DFT results

At the HISS level, H_i point defect near the interface of a-Hf₀.₅Zr₀.₅O₂ on a-SiO₂ (depth of 1.3 Å in amorphous SiO₂ from interface 1, 1 O neighbor(s) in charge state +1, 1 Si neighbor(s) in charge state -1) (remark: one site in one model; a metastable level in HSE06; the H stays a proton, with its electrons on the stack's own atoms; the same calculation in HSE06 missed its lab check) shows a transition level above valence band of amorphous Hf0.5Zr0.5O2 (+1/0) of 5.85 eV.